Computed values

Crystal	Symmetry	Case	Method	Remark	Hole mass (harmonic mean over directions) [m_e]	experiment
layered alpha-lithium aluminium oxide	-	under biaxial strain of +0.8% in the (11-20) plane	DFT (PBEsol)	doubtful	1.717	-
alpha-GeTe	R3m	+0.8% biaxial strain in the (0001) plane	DFT (PBEsol)	doubtful	0.133	GeTe (R3m): hole mass 0.3 m_e (2e+20 carriers per cm³, density-of-states)